First-principles data

formula  symmetry  system  method  Sb–Se nearest-neighbour bond length for charge +1 [Å]  antimony displacement from the lattice site in the +1 charge state [Å]  Sb–Se nearest-neighbour bond length for charge 0 [Å]  antimony displacement from the lattice site in the 0 charge state [Å]  Sb–Se nearest-neighbour bond length for charge -1 [Å]  antimony displacement from the lattice site in the -1 charge state [Å]
cristobalite-like GeSe<sub>2</sub>  I-42d, #122  antimony-on-germanium substitution (Sb<sub>Ge</sub>)  hybrid DFT (HSE06)  2.50  0.01  2.57  0.33  2.62  0.58